Calculated properties

bare W(110), surface W atom (bonded to 10 W, and to F of the adsorbate; 0.1 Å above the adsorbate-free surface's top heavy atom; one of 3 alike) beside intact adsorbed HfF4, coverage 0.88 per nm² | r2SCAN on r2SCAN+rVV10 geometries | ground-state QTAIM charge of W 0.28 e | Bader charge on W in the core-hole state, including the charge of the hole -0.30 e | spread of the W 4f7/2 initial-state shifts across like atoms (highest minus lowest) 0.20 eV